Formula  Symmetry  System  Functional  Density of states within about 0.4 eV of the Fermi energy [states/eV per atom]
hexagonal AlZr5Sb3  P6_3/mcm  neutral antimony-on-aluminum antisite, 36-atom cell  DFT (LDA)  0.488